Computed values

Compound & Case & Method & Remark & Result \\
\hline
Si(001)-(2×1):H surface, apart from the reacting sites & reaction SiCl4(g) → SiCl3* + Cl* (dissociative adsorption) at neighbouring atoms of two dimers in one row (bare Ge and bare Ge), 2.36 nm² slab cell & transition-state theory on r2SCAN+rVV10 & this method missed its lab check on barriers; a barrierless path may exist & log₁₀ of the first-order rate constant for reaction from the adsorbed state, in s⁻¹, at 800 °C 10.4; log₁₀ of the first-order rate constant for reaction from the adsorbed state, in s⁻¹, at 1000 °C 10.7 \\
otherwise adsorbate-free Si(001)-(2×1) & reaction PHC(CH3)3* → PC(CH3)3* + H* (decomposition of an adsorbed fragment; the group's H moves to a surface Si atom that is three or more bonds from its site, and its P atom bonds to a surface Si atom that is two bonds from its site) at the two atoms of one dimer (Si-PHC(CH3)3 and Si-H), 2.36 nm² slab cell & transition-state theory on HSE06-D3(BJ)//r2SCAN+rVV10 & r2SCAN+rVV10 missed its lab check on barriers & log10 of k in 1/s for the activated step at a temperature of 400 °C 5.0; log10 of k in 1/s for the activated step at a temperature of 600 °C 6.8; log10 of k in 1/s for the activated step at a temperature of 800 °C 7.9; log10 of k in 1/s for the activated step at a temperature of 1000 °C 8.7 \\
α-cristobalite SiO2(101) with 4.9 single silanols per nm² & reaction O-SiH3* + H2O2 → O-SiH2(OOH)* + H2 (co-reactant's ligand exchange; following O-H* + SiH3(NiPr2) → O-SiH3* + HNiPr2; the grafted Si is bonded to one O of the surface), 1.63 nm² cell & transition-state theory on ωB97M-V//r2SCAN+rVV10 with a CCSD(T) cluster correction & r2SCAN+rVV10 missed its lab check on barriers; a lower path may exist & log₁₀ of the first-order rate constant for reaction from the adsorbed state, in s⁻¹, at 300 °C -1.4; log₁₀ of the first-order rate constant for reaction from the adsorbed state, in s⁻¹, at 400 °C 0.4 \\